ZrCuSn (space group P-6m2) (on the lattice of ZrCuGa) was studied in r2SCAN, where its avg. NN distance rNN equals 2.560 Å and its mean distance between the tin site and the 3 closest atoms equals 2.434 Å. AgNi2VS4 (space group No. 111) ([110] axis strained by +2.4%, remaining dimensions unchanged) was studied in r2SCAN, where its avg. NN distance rNN equals 2.258 Å, its shortest Ni–neighbor distance in the first coordination shell equals 2.233 Å and its longest Ni bond length in the first coordination shell equals 2.239 Å. Within r2SCAN, cubic HgTe (space group No. 216) (under biaxial strain of +2.4% in the (001) plane, other dimensions fixed) is found to have an avg. NN distance rNN of 2.894 Å, a shortest Te–neighbor distance in the first coordination shell of 2.894 Å and a longest Te bond length in the first coordination shell of 2.894 Å. Within r2SCAN, WRuIrRh (space group No. 47) (same cell size and shape as WRuIrCo) is found to have an avg. NN distance rNN of 2.639 Å and a mean distance between the rhodium site and the 12 closest atoms of 2.663 Å. Within HSE06, Ca2TiO4 (space group No. 139) (same cell size and shape as Ca2SiO4) is found to have an avg. NN distance rNN of 1.936 Å and a mean distance between the titanium site and the 6 closest atoms of 1.839 Å. Sn2Pb3Si3 (space group No. 35) (under biaxial strain of +1% in the (001) plane, other dimensions fixed) was studied in r2SCAN, where its avg. NN distance rNN equals 2.614 Å, its shortest Si–neighbor distance in the first coordination shell equals 2.462 Å and its longest Si bond length in the first coordination shell equals 2.741 Å. Within r2SCAN, ordered Mg0.25Zn0.75O (space group No. 121) ([100] axis strained by +1%, remaining dimensions unchanged) is found to have an avg. NN distance rNN of 1.973 Å, a shortest Mg–neighbor distance in the first coordination shell of 1.967 Å and a longest Mg bond length in the first coordination shell of 1.967 Å. Na2LiAg3C6 (space group No. 155) ([11-20] axis strained by +2.25%, remaining dimensions unchanged) was studied in r2SCAN, where its avg. NN distance rNN equals 1.753 Å, its shortest Na–neighbor distance in the first coordination shell equals 2.594 Å and its longest Na bond length in the first coordination shell equals 2.617 Å. Within r2SCAN, AgBPbO4 (space group No. 82) (same cell size and shape as AgBGeO4) is found to have an avg. NN distance rNN of 1.628 Å and a mean distance between the lead site and the 4 closest atoms of 2.023 Å. Within r2SCAN, Fr5CuO2Po (space group No. 123) ([110] axis strained by +1.5%, remaining dimensions unchanged) is found to have an avg. NN distance rNN of 2.782 Å, a shortest O–neighbor distance in the first coordination shell of 1.791 Å and a longest O bond length in the first coordination shell of 1.791 Å. Within PBEsol, LiRu2Si (space group No. 225) (same cell size and shape as LiCo2Si) is found to have an avg. NN distance rNN of 2.340 Å and a mean distance between the ruthenium site and the 8 closest atoms of 2.340 Å. Within r2SCAN, InB2As3 (space group Imm2) (on the lattice of GaB2As3) is found to have an avg. NN distance rNN of 2.118 Å and a mean distance between the indium site and the 4 closest atoms of 2.515 Å. Within r2SCAN, ScZrSnN (space group No. 186) (same cell size and shape as ScTiSnN) is found to have an avg. NN distance rNN of 2.377 Å and a mean distance between the zirconium site and the 3 closest atoms of 2.254 Å. Sr2NH (space group No. 164) (same cell size and shape as Ba2NH) was studied in r2SCAN, where its avg. NN distance rNN equals 2.757 Å and its mean distance between the strontium site and the 6 closest atoms equals 2.860 Å. Within r2SCAN, SrAg2Si2 (space group No. 139) (same cell size and shape as SrAg2Zn2) is found to have an avg. NN distance rNN of 2.698 Å and a mean distance between the silicon site and the 5 closest atoms of 2.615 Å. Within r2SCAN, Ta2SiC (space group No. 194) (same cell size and shape as Ta2GaC) is found to have an avg. NN distance rNN of 2.345 Å and a mean distance between the silicon site and the 12 closest atoms of 2.937 Å.